At the rev-vdW-DF2 on r2SCAN+rVV10 geometries level, one triplet O2 molecule in organosilicate glass (SiCOH) with CH2 as a quarter of its bridges (modelled as Si32C16O48H32) (at one cell's lowest site, centred 2.75 Å from the nearest atom of the undisturbed glass, closest contact O to H 2.65 Å) (remark: not checked against measurements; the glass is a bond-switching model; the search can miss sites where the gas takes an electron or reacts) shows a solution energy (from the free gas, negative if bound) of -0.27 eV.
According to DD-PBE0 on r2SCAN geometries, an interstitial Zn atom in OSG (SiCOH) with two methyl groups per three Si atoms (charge q = +2, EF − E_VBM = Eg/2, mean of the per-cell minimum-energy sites) (remark: not checked against measurements; the glass is a bond-switching model) has a solution energy (against a free Zn atom) of 0.89 eV.
According to RPBE on r2SCAN geometries, Si on Ru's site in Ru [P63/mmc] (remark: not checked against measurements) has a solution energy (against bulk Si) of -0.50 eV.
At the r2SCAN+rVV10 on r2SCAN geometries level, an extra Li atom in amorphous Zr2Al2O7 (charge 0, mean over cells' lowest sites) (remark: not checked against measurements; a learned potential made the glass; charge or spin leaves the guest in some cells) shows a solution energy (against bulk Li) of -0.91 eV and a solution energy (against a free Li atom) of -2.53 eV.
At the r²SCAN level, a Mo_{Ta} center in TaC [Fm-3m] (chemical potentials bounded by the elemental phases or spontaneous vacancy formation, competing compounds not considered) (remark: not checked against measurements) shows a solution energy (Ta-rich, Mo from bulk Mo) of 0.77 eV and a solution energy (C-rich, Mo from bulk Mo) of 0.14 eV.
According to PBEsol on rescaled r2SCAN geometries, the V_Si–N complex in TiSi [Pnma] (N neighboring 5 Ti, incl. Si vacancy formation, μ_N from NH3 with H2 as product, μ_Si from pure Si) (remark: not checked against measurements) has a solution energy (without zero-point energy) of 1.94 eV and a solution energy (with zero-point energy from r2SCAN) of 1.51 eV.
At the DD-PBE0 on r2SCAN geometries level, interstitial Cu in amorphous Ga2O3 (charge q = +2, EF − E_VBM = Eg/2, mean of the per-cell minimum-energy sites) (remark: not checked against measurements; a learned potential made the glass; the glass settled further in some cells) shows a solution energy (against a free Cu atom) of -4.75 eV.
At the DD-PBE0 on r2SCAN geometries level, interstitial In in Si-rich a-SiN:H (13 at.% H) (charge q = +3, EF − E_VBM = Eg/2, mean of the per-cell minimum-energy sites) (remark: not checked against measurements; the glass is a bond-switching model) shows a solution energy (against a free In atom) of 2.27 eV.
According to PBEsol on r2SCAN geometries, one extra Sn atom in 7% F fluorosilicate glass (SiOF) (charge state 0, averaged over the lowest-energy site in each cell) (remark: not checked against measurements; the glass is a bond-switching model) has a solution energy (against bulk Sn) of 2.74 eV and a solution energy (against a free Sn atom) of -0.83 eV.
At the optB86b-vdW on r2SCAN geometries level, Li on W's site in WSi2 [I4/mmm] (remark: not checked against measurements; may not be converged with the cell's size) shows a solution energy (against bulk Li and bulk W) of 1.99 eV.
According to r2SCAN+rVV10 on r2SCAN geometries, interstitial La in amorphous Al2SiO5 (charge q = +1, EF − E_VBM = Eg/2, mean of the per-cell minimum-energy sites) (remark: not checked against measurements; a learned potential made the glass) has a solution energy (against bulk La) of -2.41 eV and a solution energy (against a free La atom) of -6.63 eV.
According to r²SCAN, an extra W atom in amorphous Ni60Nb40 (relaxed from the largest voids, mean over sites) (remark: not checked against measurements; a learned potential made the glass) has a solution energy (against bulk W) of 1.01 eV.
At the HSE06 on r2SCAN geometries level, interstitial Ru in amorphous Ta2O5 (charge q = +2, EF − E_VBM = Eg/2, mean of the per-cell minimum-energy sites) (remark: not checked against measurements; a learned potential made the glass) shows a solution energy (against a free Ru atom) of -4.91 eV.
According to r2SCAN+rVV10 on rescaled r2SCAN geometries, S trapped at a vacancy of Ni in NiAl [Pm-3m] (S next to 8 Al and 6 Ni, including the vacancy's formation, S taken from H2S with release of H2, removed Ni referred to the pure element) (remark: not checked against measurements) has a solution energy (without zero-point energy) of 2.68 eV and a solution energy (with zero-point energy from r2SCAN) of 2.56 eV.
At the r2SCAN on r2SCAN+rVV10 geometries level, one NH3 molecule in p-OSG (SiCOH) with 2 CH3 per 3 Si (cell composition Si27C18O45H54) (lowest-energy solute site in one amorphous cell, centred 2.71 Å from the nearest atom of the solute-free host, minimum solute–host separation r(H–H) = 2.30 Å) (remark: not checked against measurements; the glass is a bond-switching model) shows a solution energy (from the free gas, negative if bound) of -0.26 eV.
At the RPBE on r2SCAN geometries level, Ru on Ta's site in TaN [P-6m2] (remark: not checked against measurements) shows a solution energy (against bulk Ru and bulk Ta) of 3.60 eV.
At the r²SCAN level, interstitial Au in amorphous Ta36Si14N50 (relaxed from the largest voids, site-averaged) (remark: not checked against measurements; a learned potential made the glass; the glass settled further at some sites) shows a solution energy (against bulk Au) of 1.40 eV.
At the r2SCAN+rVV10 on rescaled r2SCAN geometries level, a S_{i} center in TiSi2 [Fddd] (lowest-energy site, S kicks out Si and occupies its site, S coordinated by 5 Ti and 4 Si, host Si displaced off-lattice, S referenced to H2S with H2 as by-product) (remark: not checked against measurements) shows a solution energy (without zero-point energy) of 2.30 eV and a solution energy (with zero-point energy from r2SCAN) of 2.20 eV.
According to r²SCAN, interstitial Ru in Si-rich a-SiN:H (13 at.% H) (charge q = +2, EF − E_VBM = Eg/2, mean of the per-cell minimum-energy sites) (remark: not checked against measurements; the glass is a bond-switching model) has a solution energy (against bulk Ru) of 2.80 eV and a solution energy (against a free Ru atom) of -3.48 eV.
According to r²SCAN, interstitial Sb in amorphous Si3N4 (charge state 0, averaged over the lowest-energy site in each cell) (remark: not checked against measurements; a learned potential made the glass; the guest binds to a flaw of the glass in some cells) has a solution energy (against bulk Sb) of 3.45 eV and a solution energy (against a free Sb atom) of 0.91 eV.
At the RPBE on r2SCAN geometries level, an Au_{i} center in Ti2N [P4_2/mnm] (remark: not checked against measurements) shows a solution energy (against bulk Au) of 4.73 eV.
At the r2SCAN+rVV10 on rescaled r2SCAN geometries level, interstitial F in Ag [Fm-3m] (most stable site, F next to 6 Ag, F taken from F2 gas) (remark: not checked against measurements) shows a solution energy (without zero-point energy) of -1.26 eV and a solution energy (with zero-point energy from r2SCAN) of -1.24 eV.
At the r²SCAN level, Ar trapped at a vacancy in Mo [Im-3m] (Ar next to 14 Mo, including the vacancy's formation, Ar taken from Ar gas) (remark: not checked against measurements) shows a solution energy (without zero-point energy) of 8.48 eV and a solution energy (with zero-point energy) of 8.51 eV.
According to DD-PBE0 on r2SCAN geometries, interstitial Cs in amorphous Si3N4 (charge q = +1, EF − E_VBM = Eg/2, mean of the per-cell minimum-energy sites) (remark: not checked against measurements; a learned potential made the glass; the guest binds to a flaw of the glass in some cells; the glass settled further in some cells) has a solution energy (against a free Cs atom) of 0.47 eV.
According to r²SCAN, a B_{i} center in TiN [Fm-3m] (B at the most stable site, with 3 N and 1 Ti neighbors, relative to α-rhombohedral boron) (remark: not checked against measurements) has a solution energy (without zero-point energy) of 5.35 eV.
At the r²SCAN level, Ba interstitial in hydrogenated amorphous silicon carbonitride (a-SiCN:H, 39 at.% H) (charge state 0, averaged over the lowest-energy site in each cell) (remark: not checked against measurements; the glass is a bond-switching model) shows a solution energy (against bulk Ba) of -1.22 eV and a solution energy (against a free Ba atom) of -3.23 eV.
At the r2SCAN+rVV10 on r2SCAN geometries level, an extra Rh atom in hydrogenated amorphous silicon nitride (SiN:H) with 20% H (charge +1, Fermi level at mid-gap, mean over cells' lowest sites) (remark: not checked against measurements; the glass is a bond-switching model; the glass settled further in some cells) shows a solution energy (against bulk Rh) of 1.78 eV and a solution energy (against a free Rh atom) of -4.00 eV.
At the r²SCAN level, an interstitial Tl atom in OSG (SiCOH) with two methyl groups per three Si atoms (charge q = +2, EF − E_VBM = Eg/2, mean of the per-cell minimum-energy sites) (remark: not checked against measurements; the glass is a bond-switching model; charge or spin leaves the guest in some cells) shows a solution energy (against bulk Tl) of 4.57 eV and a solution energy (against a free Tl atom) of 2.49 eV.
At the r2SCAN+rVV10 on rescaled r2SCAN geometries level, one bromine atom captured by a single vacancy in Rh [Fm-3m] (bromine uptake from gaseous Br2 at a site bordered by 12 Rh, counting the cost of creating the vacancy) (remark: not checked against measurements) shows a solution energy (without zero-point energy) of 2.77 eV and a solution energy (with zero-point energy from r2SCAN) of 2.77 eV.
At the HSE06 on r2SCAN geometries level, an extra Ca atom in organosilicate glass (SiCOH), CH2 bridge fraction 25% (charge q = +2, EF − E_VBM = Eg/2, mean of the per-cell minimum-energy sites) (remark: not checked against measurements; the glass is a bond-switching model) shows a solution energy (against a free Ca atom) of -2.72 eV.
According to r²SCAN, interstitial H in NiSi [Pnma] (most stable site, H next to 3 Ni and 2 Si, H taken from H2 gas) (remark: not checked against measurements) has a solution energy (without zero-point energy) of 1.03 eV and a solution energy (with zero-point energy) of 1.05 eV.
At the r²SCAN level, a He_{i} center in Ir [Fm-3m] (most favorable site, He coordination: 4 Ir, reference state: He(g)) (remark: not checked against measurements) shows a solution energy (without zero-point energy) of 6.65 eV and a solution energy (with zero-point energy) of 6.76 eV.